Computed values

1. YBiO2I2 (space group P4mm), sheet, 1 layer: HSE06+D3 (remark: doubtful) ionization energy 6.79 eV
2. calcium copper fluoride Ca2CuF8 (space group #12), (100)-oriented surface, 13.3 Å film: GGA-PBEsol ionization energy 7.06 eV
3. cesium lanthanum telluride CsLaTe2 (space group #160), (11-20)-oriented surface, 4.7 Å film: PBEsol+D3(BJ) ionization energy 4.68 eV
4. tin telluride Sn2Te5 (space group #12), (100)-oriented surface, 11.7 Å film: HISS ionization energy 5.18 eV
5. TiSnS4 (space group P21/c), (001) surface, 6.1 Å film: GGA-PBEsol (remark: doubtful: the cells may differ in a second way, such as a distortion that only some of them made, so their differences needn't come from the stated change) ionization energy 5.41 eV
6. strontium tin sulfide Sr2SnS3 (space group #15), (001)-oriented surface, 11.9 Å film: HSE ionization energy 3.95 eV
7. calcium mercury oxide CaHgO2 (space group #194), (11-20)-oriented surface, 7.1 Å film: r²SCAN ionization energy 4.98 eV
8. Sr2Bi2O2Te3 (space group C2/m), (010) surface, 4.2 Å film: r²SCAN ionization energy 5.05 eV
9. HgTeCl (space group P-1), sheet, 4 layers: PBEsol+D3(BJ) ionization energy 5.37 eV
10. KMnF3 (potassium manganese fluoride), (100)-oriented film, about 9 Å thick, with H for the outermost F: HSE12 ionization energy 5.44 eV
11. double perovskite Sr2InReO6(010) surface, 8.6 Å film: BLYP ionization energy 3.30 eV
12. BiAsSe3 (space group #160), two-dimensional crystal, 2 layers: mBEEF (remark: doubtful) ionization energy 5.96 eV
13. ordered ZnS0.75Te0.25(11-20) surface (space group #160), 7.8 Å film: r2SCAN+D3(BJ)-ATM ionization energy 5.77 eV
14. indium gallium phosphide InGa2P3 (space group #5), (100)-oriented surface, 17.7 Å film: WC ionization energy 5.16 eV
15. InAsF6 (space group R-3), (11-20) surface, 11.4 Å film: r2SCAN+SOC ionization energy 7.88 eV
16. calcium gallium germanide Ca3Ga2Ge4 (space group #12), (010)-oriented surface, 4.1 Å film: HSE ionization energy 3.89 eV
17. rubidium sodium rhodium chloride Rb2NaRhCl6 (space group #164), (10-10)-oriented surface, 18.0 Å film: DFT-LDA ionization energy 5.37 eV
18. copper nickel oxide CuNiO2 (space group #12), (100)-oriented surface, 12.1 Å film: HSE12s (remark: doubtful: this k-mesh is coarse for a metal) ionization energy 6.14 eV
19. SiBiTe3 (space group #162), two-dimensional crystal, 2 layers: DFT-LDA ionization energy 5.15 eV
20. 2H-YCuO2 (space group P63/mmc), (11-20) surface, 7.0 Å film: GGA-PBEsol ionization energy 3.94 eV
21. calcium thallium iodide CaTlI3 (space group #11), two-dimensional crystal, 2 layers: r2SCAN+rVV10 ionization energy 6.13 eV
22. Pb3SnS4 (space group P21/m), (010) surface, 8.3 Å film: HSE ionization energy 5.03 eV
23. ordered Cs0.6Rb0.4I, (100)-oriented film, about 8 Å thick ({211} on the underlying cubic axes): r²SCAN ionization energy 4.91 eV
24. CoSbS3 (space group #12), two-dimensional crystal, 1 layer: HSE ionization energy 5.32 eV
25. cesium potassium sulfide CsKS (space group #129), (100)-oriented surface, 7.6 Å film: r2SCAN+D3(BJ) ionization energy 3.01 eV
26. ordered Sr0.5Ca0.5O2(010) surface (space group #12), 4.7 Å film: vdW-DF3-opt1 ionization energy 3.80 eV
27. layered perovskite NaLaTiO4(100) surface, 5.6 Å film: HSE12s ionization energy 5.46 eV
28. ordered InAs0.5Sb0.5(110) surface (space group #26), 3.9 Å film: r²SCAN ionization energy 5.14 eV
29. AsP5, two-dimensional crystal: BEEF-vdW (remark: doubtful) ionization energy 5.44 eV
30. hafnium tin sulfide Hf4SnS10 (space group #12), two-dimensional crystal, 2 layers: MS1 ionization energy 6.75 eV
31. wurtzite lithium bromide(10-10) surface, 10.7 Å film: DFT-LDA ionization energy 7.48 eV
32. lanthanum chromium sulfide LaCrS3 (space group #62), (001)-oriented surface, 6.5 Å film: GAM ionization energy 4.84 eV